{"formula": "Ag₂SrTe₂", "sg": "C2/c, #15", "xc": "DFT (PBEsol)", "energy relative to the P3̄m1 phase [meV atom⁻¹]": 80.95}
{"formula": "NiSr₂TeO₆", "sg": "Immm, #71", "case": "all spins aligned parallel", "xc": "PBEsol+U", "magnetic moment [Bohr magnetons per atom]": 0.20}